First-principles data

HfAu3Te4 in P-43m | r²SCAN+rVV10 | unscreened Drude plasma energy 2.80 eV | energy of the lowest-lying plasmon 13.65 eV | αs (opaque sample) 67 % | T_vis of a 10 nm film 44 % | average interband contribution to Im(ε) in the 800–2500 nm range 5.2
Ru2Ba2P2N in C2/m | DFT (r2SCAN) | unscreened Drude plasma energy 2.76 eV | lowest of the three principal unscreened plasma energies 1.68 eV | energy of the lowest-lying plasmon 12.76 eV | αs (opaque sample) 53 % | T_vis of a 10 nm film 40 % | width of the hyperbolic region 0.00 eV
Rh2PdZn9 in P4/mmm | DFT (r2SCAN) | unscreened Drude plasma energy 5.99 eV | lowest of the three principal unscreened plasma energies 5.19 eV | energy of the lowest-lying plasmon 14.34 eV | Q_LSP (−ε′/ε″) at 633 nm 1.2 | αs (opaque sample) 29 % | T_vis of a 10 nm film 49 %
YSc2As3 in Immm | DFT (r2SCAN) | unscreened Drude plasma energy 2.30 eV | energy of the lowest-lying plasmon 16.79 eV | αs (opaque sample) 59 % | T_vis of a 10 nm film 33 % | width of the hyperbolic region 0.00 eV | average interband contribution to Im(ε) in the 800–2500 nm range 7.3
GaIn4Zn3Sr2 in P-4m2 | DFT (r2SCAN) | unscreened Drude plasma energy 5.17 eV | lowest of the three principal unscreened plasma energies 4.00 eV | energy of the lowest-lying plasmon 11.35 eV | Q_LSP (−ε′/ε″) at 633 nm 0.30 | αs (opaque sample) 37 % | T_vis of a 10 nm film 22 %
BaPt4Ga2 in P42/mnm | DFT (r2SCAN) | unscreened Drude plasma energy 4.30 eV | lowest of the three principal unscreened plasma energies 3.23 eV | energy of the lowest-lying plasmon 15.93 eV | αs (opaque sample) 43 % | T_vis of a 10 nm film 23 % | width of the hyperbolic region 0.00 eV
La4SrTe5 in C2/m | r²SCAN+rVV10 | unscreened Drude plasma energy 3.25 eV | lowest of the three principal unscreened plasma energies 2.46 eV | energy of the lowest-lying plasmon 10.27 eV | αs (opaque sample) 58 % | T_vis of a 10 nm film 75 % | width of the hyperbolic region 0.00 eV
Co4Au2Si7 in C2/m | DFT (r2SCAN) | unscreened Drude plasma energy 3.86 eV | lowest of the three principal unscreened plasma energies 2.40 eV | energy of the lowest-lying plasmon 19.10 eV | αs (opaque sample) 48 % | T_vis of a 10 nm film 30 % | width of the hyperbolic region 0.23 eV
BiMg2Sc in P4/mmm | DFT (r2SCAN) | unscreened Drude plasma energy 5.40 eV | energy of the lowest-lying plasmon 12.78 eV | αs (opaque sample) 40 % | T_vis of a 10 nm film 25 % | width of the hyperbolic region 0.00 eV | average interband contribution to Im(ε) in the 800–2500 nm range 21
CuPt3Ba8 in R-3m | r²SCAN+rVV10 | unscreened Drude plasma energy 2.45 eV | lowest of the three principal unscreened plasma energies 2.30 eV | energy of the lowest-lying plasmon 2.73 eV | extent of the optically clear region above the plasmon energy 0.00 eV | Q_LSP (−ε′/ε″) at 633 nm 0.43 | αs (opaque sample) 51 %
La10Ge4N3 in I4/mmm | DFT (r2SCAN) | unscreened Drude plasma energy 3.02 eV | lowest of the three principal unscreened plasma energies 1.98 eV | energy of the lowest-lying plasmon 11.23 eV | αs (opaque sample) 52 % | T_vis of a 10 nm film 30 % | width of the hyperbolic region 0.00 eV
B2 MgY in Pm-3m | DFT (r2SCAN) | unscreened Drude plasma energy 4.11 eV | energy of the lowest-lying plasmon 4.44 eV | extent of the optically clear region above the plasmon energy 0.00 eV | Q_LSP (−ε′/ε″) at 633 nm 0.12 | αs (opaque sample) 45 % | T_vis of a 10 nm film 29 %
Ru5TiSc2Si2 in P4/mbm | DFT (r2SCAN) | unscreened Drude plasma energy 3.30 eV | lowest of the three principal unscreened plasma energies 2.78 eV | energy of the lowest-lying plasmon 20.66 eV | αs (opaque sample) 49 % | T_vis of a 10 nm film 18 % | width of the hyperbolic region 0.00 eV
HfSn in P213 | DFT (r2SCAN) | unscreened Drude plasma energy 3.31 eV | energy of the lowest-lying plasmon 16.04 eV | αs (opaque sample) 46 % | T_vis of a 10 nm film 31 % | average interband contribution to Im(ε) in the 800–2500 nm range 40
Ti5Si2As in I4/mcm | DFT (r2SCAN) | unscreened Drude plasma energy 2.61 eV | lowest of the three principal unscreened plasma energies 2.55 eV | energy of the lowest-lying plasmon 18.87 eV | αs (opaque sample) 47 % | T_vis of a 10 nm film 26 % | width of the hyperbolic region 0.00 eV
FeMn2Si in F-43m | DFT (r2SCAN) | unscreened Drude plasma energy 1.69 eV | energy of the lowest-lying plasmon 20.49 eV | αs (opaque sample) 46 % | T_vis of a 10 nm film 16 % | average interband contribution to Im(ε) in the 800–2500 nm range 26